polar Pca2_1 HfO$_{2}$(001) slab between the N faces of two MoN(0001) electrodes shorted together, 8 cation planes thick, NiAs-type MoN strained to fit the film, abrupt single-domain model, polarization counted from cubic fluorite, polarity named as it started, planes counted from the interface that the polarization points away from by r2SCAN+rVV10 (remark: not checked against measurements; the electrode is strained by up to 5.7%; the film didn't stay uniform, so its phase and any polarization are only the starting ones; an electrode reconstructed) -> density of states at the Fermi level in cation plane 7 0.0012 per eV per cation, density of states at the Fermi level in cation plane 8 0.020 per eV per cation
amorphous SiO2 with 4.1 OH per nm², reaction Ru(tmm)(CO)3 → Ru(tmm)(CO)2* + CO (Ru(tmm)(CO)3 = tricarbonyl(trimethylenemethane)ruthenium) at a full inhibitor layer of HCOOH (bound by HCOOH + OH* → CHO2* + H2O; 4.1 per nm²), 1.45 nm² cell, gas at 10 Pa by transition-state theory on ωB97M-V//r2SCAN+rVV10 (remark: not checked against measurements; an unconfirmed saddle; one patch of a glass that a learned potential made; the slab has a lower form; with estimated vibrations) -> Arrhenius activation energy of the reaction from the adsorbed state (250 °C) 1.56 eV, log10 of the rate constant of the reaction from the adsorbed state in s⁻¹ (250 °C) -3.1, log10 of the reverse rate constant in s⁻¹ (250 °C) 10.6, log10 of the reaction probability per collision (250 °C) -16.3
SiClI$_{3}$(ads) → SiClI$_{2}$(ads) + I(ads) on CoSi(100) with mixed Co/Si termination by optB88-vdW//rev-vdW-DF2 (remark: the same calculation in rev-vdW-DF2 missed its lab check) -> energy of the transition state relative to the gas-phase reactant -2.90 eV
(Mg, Si)-codoped w-AlN with Mg on 8.33% and Si on 8.33% of cation sites, (0001) film at -3% biaxial strain, one quasi-random Al40Mg4Si4N48 cell by DFT (r2SCAN) (remark: the same calculation in r2SCAN+rVV10 missed its lab check) -> electromechanical coupling kt² 2.5 %
clean Si(001)-(2×1) surface, reaction SnH4(g) → SnH3* + H* (dissociative adsorption) at neighbouring atoms of two dimers in one row (bare Ge and bare Ge), 2.36 nm² cell by r2SCAN+rVV10 (remark: not checked against measurements) -> adsorption energy before reaction (negative if bound) -0.58 eV
Hf$_{0.5}$Zr$_{0.5}$O$_{2}$ (polar orthorhombic Pca2₁) doped with Y on 12.5% of the cation sublattice and charge-balanced by vacancies on 3.12% of O sites, (001) film at -2% biaxial strain, one quasi-random Hf14Zr14Y4O62 cell, single domain, axis 1 the long one and 3 along the polarization as counted from fluorite by DFT (r2SCAN) (remark: not checked against measurements) -> piezoelectric constant e33 -0.08 C/m², piezoelectric constant e31 0.37 C/m², piezoelectric constant e32 -1.29 C/m², piezoelectric constant e15 0.36 C/m², piezoelectric constant e24 0.86 C/m²
gas-phase ion-pair formation e⁻ + Si(OMe)3(StBu) → Si(OMe)3⁺ + StBu⁻ + e⁻ by r2SCAN-D4//ωB97X-D3(BJ) (remark: not checked against measurements) -> thermochemical threshold energy at 0 K 8.11 eV
ferroelectric orthorhombic (Pca2_1) Hf$_{0.5}$Zr$_{0.5}$O$_{2}$(111) sandwiched between short-circuited Al(111) electrodes, 6 cation planes thick, ordered alloy, fcc Al strained to fit the film, abrupt single-domain model, polarization counted from cubic fluorite by TASK on r2SCAN+rVV10 geometries (remark: the same calculation in r2SCAN+rVV10 missed its lab check; includes any change in the interface's bonding) -> change in the electron barrier on polarization switching (pointing away from the electrode minus toward it) -0.11 eV
non-crystalline InGaZnO$_{4}$ formed by cooling at 3 kelvin per picosecond, O atom (bonded to 2 In, 1 Ga and 1 Zn; 3.08 Å from the defect) at an O vacancy holding one H (charge +1; as H on metal; the missing O was bonded to 1 In, 1 Ga and 1 Zn; nearest metals In at 1.7 Å, Ga at 2.1 Å, Zn at 2.2 Å, Zn at 2.8 Å and Ga at 3.0 Å) by LAK on r2SCAN geometries (remark: such values missed their lab check; a learned potential made the glass) -> quadrupole coupling C_Q of ¹⁷O -1.91 MHz
OH-terminated m-HfO$_{2}$($\bar{1}$11) (terminal OH: 2.3 nm⁻², bridging OH: 2.3 nm⁻²), Si atom (in C2H7OSi; bonded to O and 2 C, and to O of the surface) of the adsorbed product of the step O-SiMe2(NMe2)* + H2O → O-SiMe2(OH)* + HNMe2 (earlier: SiMe2(NMe2)2 binds at O-H and loses NMe2 as HNMe2), coverage 0.76 per nm² by HSE06 ΔSCF on r2SCAN+rVV10 geometries (remark: not checked against measurements; the product may have lower forms) -> core-level Si 2p3/2 binding-energy shift (relative to Si bonded to 2 N and 2 C in gaseous SiMe2(NMe2)2) 0.68 eV
a free-standing (110) film of 4 cation layers cut from rutile (P42/mnm) TiO2, 2×1 cell, with 4 HF taken up on each face per 38 Å² cell by one-shot HSE06 on r2SCAN+rVV10 orbitals and geometries (remark: not checked against measurements; these methods wrongly put other TiO2 phases below rutile) -> energy relative to the bulk rutile (P42/mnm) phase and free HF at 0 K -261.8 meV per cation
transformation of S(O)$_{2}$(OH)(OOH) plus GeH$_{2}$(GeH$_{3}$)$_{2}$ into H$_{2}$SO$_{4}$ plus GeH$_{2}$(GeH$_{3}$)(OGeH$_{3}$) under aqueous conditions, undissociated molecules at 1 mol/L in pure water, no explicit solvent by ωB97M-V/SMD//B3LYP-D4 (remark: checked against only a few measurements) -> Gibbs energy of reaction at 25 °C -363.7 kJ/mol, electronic energy of reaction -366.1 kJ/mol